Computed values

ScAlO3 (space group R3c), (11-20) surface, 10.1 Å film by PBEsol => electron affinity 2.80 eV
HfSeTe, ultrathin sheet by HSE06 (remark: doubtful) => electron affinity 4.67 eV
brucite-type CdH2O2, ultrathin sheet, number of layers: 2 by rev-vdW-DF2 => electron affinity 2.64 eV
Cu2InGaO4 (space group P-3m1), (11-20) slab, 4.7 Å thick by LDA => electron affinity 4.78 eV